Computed values

Q: What does LAK give for monoclinic NaFeSn2O6 (space group C2/c) (remark: not the ground state)?
A: The CBM effective mass is 2.25 mₑ.

Task: estimate the DFT (PBE) result for tetragonal CoAgAl2 (space group P4/mmm) (-2% (001) biaxial strain).
Answer: magnetization M 0.11 μ_B/atom

Task: estimate the DFT (PBEsol) result for monoclinic GaAl5P6 (space group Cm) (uniaxially strained by -0.8% along [010]).
Answer: V/N 20.3 Å^3/atom

Q: What does MACE-MPA-0 (machine-learned potential) give for orthorhombic YSc2InN4 (space group Pmmm) (+1% (100) biaxial strain)?
A: The strain-induced change in total energy is 3.030 meV/atom and the average in-plane stress (tensile positive) is 3.757 GPa.

Task: estimate the DFT-LDA result for cubic GeSnO3 (space group Pm-3m).
Answer: calculated E_gap 1.70 eV

Q: What does DFT-LDA give for trigonal GeSb2O6 (space group P-31m)?
A: The calculated direct band gap is 1.880 eV.

Task: estimate the DFT (PBEsol) result for NaLiFe2P2 (space group P4mm) (+1% biaxial strain in the (001) plane, other dimensions held).
Answer: avg. NN distance rNN 2.396 Å, shortest Na–neighbor distance in the first coordination shell 2.901 Å and maximum distance from Na to its first-shell neighbors 3.739 Å

Q: What does DFT (PBEsol) give for Al (+2% (001) biaxial strain)?
A: The ρ_calc is 2.695 g/cm^3, the avg. NN distance rNN is 2.850 Å, the shortest Al–neighbor distance in the first coordination shell is 2.850 Å, the maximum distance from Al to its first-shell neighbors is 2.896 Å and the ε⊥ (normal to the (001) plane) is -1.228 %.
In the lab, unstrained Al (fcc, Fm-3m) shows a density of 2.7 g/cm³.

Q: What does DFT-LDA give for hexagonal Zr2N2S (space group P6_3/mmc) (shear strain of +2.25% between the [1-100] and [11-20] directions)?
A: The CBM effective mass is 0.42 mₑ.

Q: What does r2SCAN meta-GGA give for CoCu2Sn (space group P-6m2) (remark: not the ground state; doubtful: the run may have ended in a false, metastable or unconverged electronic or spin state)?
A: The magnetization M is 0.52 μ_B/atom.

Q: What does DFT (PBEsol) give for orthorhombic In4O4SSe (space group Pmmm) (+2% (001) biaxial strain)?
A: The V/N is 17.8 Å^3/atom.

Task: estimate the r2SCAN meta-GGA result for a two-dimensional (2D) nanosheet of InSbSeTe2 (keeping the BiSbSeTe2 lattice) (remark: doubtful).
Answer: ionization energy 5.71 eV

Q: What does DFT (PBE) give for CuAu-ordered In0.5Ga0.5Sb (space group P-4m2) (-0.5% (001) biaxial strain)?
A: The V/N is 33.4 Å^3/atom.

Q: What does DFT (PBE) give for β-KBiS2?
A: The formation energy is -0.80 eV per atom.

Q: What does GW (G0W0@PBE) give for cubic BaF2 (space group Fm-3m)?
A: The calculated E_gap is 9.47 eV.
When it is measured, the band gap is 11.0 eV (cubic fluorite).

Q: What does PET-OMat-S+D3(BJ) (machine-learned potential) give for InAlSb2 (space group R3m)?
A: The V/N is 32.0 Å^3/atom.

Task: estimate the DFT (PBE) result for monoclinic ordered Mg0.125Cd0.375Zn0.5O (space group Pm) (+2.25% strain along the [001] axis, no transverse cell relaxation).
Answer: CBM effective mass 0.11 mₑ

Q: What does DFT-LDA give for WReS3Se (space group P3m1)?
A: The magnetization M is 0.07 μ_B/atom.

Q: What does DFT (PBE) give for tetragonal Fe3Co2Ni (space group P4/mmm) (-3% (001) biaxial strain)?
A: The a is 2.780 Å, the lattice parameter c is 8.919 Å, the ρ_calc is 8.291 g/cm^3, the avg. NN distance rNN is 2.457 Å, the shortest Co–neighbor distance in the first coordination shell is 2.445 Å and the maximum distance from Co to its first-shell neighbors is 3.005 Å.

Task: estimate the SevenNet-0 (machine-learned potential) result for tetragonal NaGdTi2O6 (space group I-42m).
Answer: formation energy -3.03 eV per atom

Task: estimate the DFT (PBE) result for rhombohedral ordered AlAs0.5Sb0.5 (space group R3m).
Answer: V/N 26.7 Å^3/atom

Q: What does PET-OMAD-S+D3(BJ) (machine-learned potential) give for rhombohedral CsPt2Se3 (space group R-3m) (-0.5% (0001) biaxial strain)?
A: The V/N is 25.7 Å^3/atom.

Task: estimate the PBEsol+SOC result for rhombohedral ReSSe (space group R3m).
Answer: N(E) within ~0.2 eV of EF 0.691 states/eV per atom and mean magnitude of the group velocity on the Fermi surface 3.396 10⁵ m/s

Task: estimate the SevenNet-l3i5 (machine-learned potential) result for tetragonal Pb4SnS3Te2 (space group I4mm).
Answer: V/N 30.3 Å^3/atom

Task: estimate the DFT (PBEsol) result for spinel LiTi2O4.
Answer: N(E) within ~0.4 eV of EF 0.334 states/eV per atom

Q: What does PET-OMAD-S+D3(BJ) (machine-learned potential) give for trigonal ordered InSe0.5S0.5 (space group P-3m1)?
A: The minimum optical phonon frequency ω_min at the Γ point (imaginary modes negative) is 23.50 cm⁻¹.

Q: What does PET-OMat-S (machine-learned potential) give for InGa2N2Sb (space group Imm2)?
A: The minimum optical phonon frequency ω_min at the Γ point (imaginary modes negative) is 60.35 cm⁻¹.

Task: estimate the AM05 result for 4H-ZnS (+1.6% (0001) biaxial strain).
Answer: strain-induced change in total energy 4.395 meV/atom and average in-plane stress (tensile positive) 2.381 GPa

Task: estimate the r2SCAN meta-GGA result for a two-dimensional (2D) nanosheet of SnMgO2 (biaxially strained in plane by +1%).
Answer: conduction band minimum below the vacuum level 2.78 eV

Q: What does DFT-LDA give for trigonal ordered Hg0.5Zn0.5Se (space group P3m1) (remark: without LO-TO splitting)?
A: The highest phonon wavenumber at q = 0 (without LO–TO splitting) is 218 cm⁻¹.

Q: What does DFT (PBE) give for orthorhombic KScZr2O6 (space group Amm2) (remark: doubtful: it includes the strain energy of another functional's geometry)?
A: The formation energy is -3.11 eV per atom.

Q: What does AM05 give for trigonal Fe3Ir4Ni2Si3 (space group P-3m1)?
A: The calculated E_gap is 0.00 eV.